First-principles data

- MgSc₂GeO₆ (R3): DD-r2SCANH computed widest gap near the Fermi level 7.481 eV, computed gap between filled and empty levels 7.481 eV
- Y₅Hf₃As₈ (R3̄m), As-site Sb (next to 3 Hf and 3 Y), 1-in-16 replacement: DFT (LDA) (remark: doubtful: it includes the strain energy of another functional's geometry) substitution energy 1.16 eV
- CsKO8Cl2 (R-3m): DFT (r2SCAN) shear modulus (Hill average) 6.52 GPa, Young's modulus (Hill average) 17.40 GPa, elastic constant C11 26.22 GPa, elastic constant C12 13.06 GPa, elastic constant C13 15.23 GPa, elastic constant C33 19.17 GPa
- chalcopyrite copper gallium sulfide (I4̄2d), Ga-site Sn, 1-in-8 replacement: hybrid DFT (HSE06) computed gap between filled and empty levels 0.000 eV
- YPtPdIn (F-43m), Cu substituting for Pt, 1 in 8: DFT-PBEsol density of states within about 0.4 eV of the Fermi level 0.483 states/eV per atom
- CoAs2O6 (P-31m), (10-11) surface, 9.1 Å film: r2SCAN+rVV10 (remark: not the ground state; doubtful: it includes the strain energy of another functional's geometry) surface energy 1.25 J/m²
- alpha-vanadium pentoxide: evGW0@r2SCAN computed widest gap near the Fermi level 3.999 eV, computed gap between filled and empty levels 3.999 eV; vs experiment: band gap 2.34 eV
- RbGdTe₄ (P4/nbm): SCAN+rVV10 largest spin moment on one atom 6.895 μB